Task: estimate the HSE06 result for V_Si near the nitrided SiO2/4H-SiC interface on the polar faces (3.8 Å into the 4H-SiC from interface 2, the C face, (000-1), of 4H-SiC against nitrided SiO2, at a site bonded to 4 C) (remark: one site in one model; the defect moves or rebonds away from this site; its rebonding leaves an atom further out short of a bond; this method missed its lab check).
Answer: isotropic C-13 hyperfine coupling of the atom with the most spin (charge state +1) 123.3 MHz

Q: What does HSE06 give for a Nb dopant on a Ge site in rutile germanium oxide (lowest-energy configuration for each charge state) (remark: the supercell may bias an open shell's anisotropy; not checked against measurements)?
A: The change in formation energy at a hydrostatic volume change of -1.5% (charge 0) is 186 meV, the change in formation energy at a hydrostatic volume change of +1.5% (charge 0) is -175 meV, the change in formation energy at -2% biaxial strain in the (001) plane (charge 0) is 213 meV, the change in formation energy at +2% biaxial strain in the (001) plane (charge 0) is -130 meV, the change in formation energy at -1% strain under uniaxial stress along [100] (charge 0) is 24 meV and the change in formation energy at +1% strain under uniaxial stress along [100] (charge 0) is -24 meV.

Q: What does PBEsol with a finer k-mesh on r²SCAN+rVV10 geometries give for a wurtzite-structured Zn0.67Mg0.33O(0001) thin film with molybdenum-terminated MoN(0001) top and bottom electrodes shorted together (8 cation planes thick, ordered alloy with zigzag chains of the rarer cation, NiAs-type MoN strained to fit the film, single domain) (remark: the same calculation in r2SCAN+rVV10 missed its lab check; an interface reacted; carriers spilled into the film in r2SCAN+rVV10, so barriers and fields reflect a pinned band edge, not the interface; includes any change in the interface's bonding)?
A: The change in the electron barrier on polarization switching (pointing away from the electrode minus toward it) is 0.43 eV.

Q: What does HSE06 give for a substitutional In dopant complexed with the Ni interstitial in silicon (Si) (spin magnetic moments of 1 and 0 μB in charge states 0 and -1, respectively, metastable in charge state 0) (remark: such barriers missed their lab check, and real ones can be far lower)?
A: The classical capture barrier from the configuration-coordinate curves (electron capture at charge 0) is 2.19 eV, the Marcus capture barrier (electron capture at charge 0) is 1.72 eV and the Marcus capture barrier (hole capture at charge -1) is 0.09 eV.

Task: estimate the RPBE on r²SCAN geometries result for the Be interstitial in hafnium diboride (HfB2) (P6/mmm) (remark: not checked against measurements; may not be converged with the cell's size; it pushes an atom of B off its site).
Answer: solution energy (against bulk Be) 6.05 eV

Task: estimate the rev-vdW-DF2 result for the reaction Co(acac)3(g) + SiH4(g) → CoSi(s) + 9/2 C2H4(g) + 6 CO(g) + 7/2 H2(g) (acac: acetylacetonate) (remark: this method missed its lab check, putting depositions too far uphill).
Answer: electronic reaction energy 9.75 eV, reaction free energy with each gas at 1 bar (200 °C) -0.15 eV, reaction free energy with each gas at 1 bar (300 °C) -1.97 eV and reaction free energy with each gas at 1 bar (400 °C) -3.77 eV

Task: estimate the DD-RSH-CAM result for a Ta dopant on a Ge site in ordered GeSe0.25S0.75 (P-1) (ordered alloy, Wyckoff position 2i, coordinated by 3 S at an average distance of 2.44 Å).
Answer: zero phonon line (electron capture at charge +1) 0.87 eV, relaxation energy (electron capture at charge +1) 0.21 eV, mean phonon energy (electron capture at charge +1) 25 meV, lower bound on the Huang Rhys factor (electron capture at charge +1) 8.1, classical barrier to nonradiative capture (electron capture at charge +1) 0.54 eV and emission peak if radiative (electron capture at charge +1) 0.67 eV

Task: estimate the LDA result for layered hexagonal (held flat) GaN with Be on 16.7% of the cation sites and Zr on 16.7% of the cation sites (stress-free, one quasi-random Ga32Be8Zr8N48 cell) (remark: not checked against measurements).
Answer: energy relative to the wurtzite phase 283.5 meV per formula unit